Calculated properties

[RPBE] tetragonal AuCoZr4 (100) (I422, No. 97), t_film = 13.3 Å (remark: doubtful: it includes the strain energy of another functional's geometry): specific surface energy = 1.5 J/m2
[DFT (PBE)] rutile-type CrO2 (100), t_film = 11.1 Å: specific surface energy = 0.9 J/m2
[MACE-MPA-0 (machine-learned potential)] TlIn2P3 (P3m1), (11-20) surface, 6.3 Å film: specific surface energy = 0.5 J/m2
[PBE+D3] hexagonal In2AuAgO4 (11-20) (P-6m2, No. 187), t_film = 4.9 Å (remark: doubtful: it includes the strain energy of another functional's geometry): specific surface energy = 1.3 J/m2
[DFT (PBEsol)] monoclinic IrTiSi2 (001) (P21/m, No. 11), t_film = 18.1 Å: specific surface energy = 2.1 J/m2
[DFT (PBE)] tetragonal Al3Ru2 (001) (I4/mmm, No. 139), t_film = 14.2 Å (remark: doubtful: it includes the strain energy of another functional's geometry): specific surface energy = 1.3 J/m2
[DFT-LDA] monoclinic MoTiSi4 (001) (P2/c, No. 13), t_film = 11.8 Å (remark: doubtful: it includes the strain energy of another functional's geometry): specific surface energy = 2.2 J/m2
[DFT-LDA] GaAlAsSb (R3m), (11-20) surface, 4.1 Å film: specific surface energy = 0.6 J/m2
[AM05] tetragonal TiTaC2 (110) (P4/mmm, No. 123), t_film = 4.4 Å (remark: doubtful: it includes the strain energy of another functional's geometry): specific surface energy = 2.1 J/m2
[PET-OMat-S (machine-learned potential)] MnP-type FeP (100) (Pnma, No. 62), t_film = 10.2 Å (remark: not the ground state): specific surface energy = 2.3 J/m2
[DFT (PBEsol)] InGaN2 (Pmc21), (010) surface, 5.8 Å film: specific surface energy = 1.5 J/m2
[PET-OMAD-S (machine-learned potential)] hexagonal TiHfN2 (11-20) (P-6m2, No. 187), t_film = 7.6 Å: specific surface energy = 2.6 J/m2
[optB88-vdW] tetragonal ZrHfN2 (110) (P4/mmm, No. 123), t_film = 9.0 Å (remark: doubtful: it includes the strain energy of another functional's geometry): specific surface energy = 1.8 J/m2
[DFT (PBEsol)] TaNb (Cmmm), (010) surface, 11.6 Å film: specific surface energy = 2.5 J/m2
[DFT (PBE)] orthorhombic Al2CO (010) (Ima2, No. 46), t_film = 7.8 Å: specific surface energy = 1.3 J/m2
[EAM (force field)] orthorhombic NiPdCoFe3 (010) (Amm2, No. 38), t_film = 3.7 Å: specific surface energy = 1.7 J/m2